CaAu$_6$Ge$_2$ in P4/mmm, tetragonal, Ga atom occupying an Au lattice site (Ga$_{\mathrm{Au}}$) (12-fold site), 1 in 24 / hybrid DFT (HSE06) / density of states within about 0.4 eV of the Fermi level: 0.263 states/eV per atom
MgY$_2$HfO$_6$ in P2$_1$/c, monoclinic, neutral missing Y atom (v$_{\mathrm{Y}}$), 40-atom cell, from the pure elements / DFT (r2SCAN) / defect formation energy: 13.59 eV
MgZrPdCu (110) in F-43m, cubic, 13.6 Å film / r2SCAN+SOC / density of states within about 0.2 eV of the Fermi level: 0.716 states/eV per atom
Cs$_2$Tl$_3$I$_5$ in C2/m, monoclinic / PET-MAD-S 1.6+D3(BJ) (machine-learned potential) / energy of formation: -1.32 eV/atom
Ti$_4$C$_2$GeSn in P-6m2, hexagonal / DFT (r2SCAN) / density of states within about 0.2 eV of the Fermi level: 0.400 states/eV per atom
Rb$_2$NbBr$_2$I$_4$ in C2/m, monoclinic / DFT-PBEsol (remark: without LO-TO splitting) / top optical phonon: 235 cm-1
InGa4AsSb4 in Cm, (010) surface, 8.6 Å film / hybrid DFT (HSE06) / surface energy: 0.47 J/m2
ScZr$_3$In$_3$ (0001) in P6$_3$/m, hexagonal, 7.3 Å film / PET-MAD-S 1.6 (machine-learned potential) / surface energy: 1.22 J/m2
InGaSeTe in P3m1, neutral Se vacancy (site 2 of 3), 36-atom cell, from the pure elements / PET-MAD-S 1.6+D3(BJ) (machine-learned potential) / defect formation energy: 3.45 eV
Cd2Zn2SSe3 in Amm2, Ga substituting for Cd, 1 in 8 / DFT (r2SCAN) / lattice constant a: 4.087 Å / lattice constant b: 8.240 Å / lattice constant c: 11.76 Å / mean distance from the doped site to its 4 nearest neighbours: 2.500 Å / change in volume per atom: -0.117 %
Rb2Li4Ac2Bi3Sb in Cm / hybrid DFT (HSE06) / energy of formation: -0.85 eV/atom
MgZr$_3$Rh$_4$ (11-20) in R-3m, rhombohedral, 9.1 Å film / DFT (r2SCAN) / work function: 4.10 eV
ZrTiGeSi$_3$ in C222$_1$, orthorhombic, neutral missing Si atom (v$_{\mathrm{Si}}$) (14-fold site), 36-atom cell, from the pure elements / AM05 (remark: doubtful: it includes the strain energy of another functional's geometry) / defect formation energy: 2.81 eV
MgLa$_2$TiO$_6$ in C2/m, monoclinic, neutral Mg-on-La antisite (Mg$_{\mathrm{La}}$), 30-atom cell / EV93 / net spin moment of the cell: 0.997 μB / largest spin moment on one atom: 0.384 μB
Cd$_4$Zn$_4$S$_7$Se in P3m1, trigonal, Cu atom occupying a Zn lattice site (Cu$_{\mathrm{Zn}}$) (site 3 of 4), 1 in 12 / DFT (r2SCAN) / lattice constant a: 3.991 Å / lattice constant c: 26.36 Å / mean distance from the doped site to its 4 nearest neighbours: 2.350 Å / change in volume per atom: -0.350 %
Pt2Sn in I4/mmm, (100) surface, 5.9 Å film / DFT (r2SCAN) / surface energy: 1.47 J/m2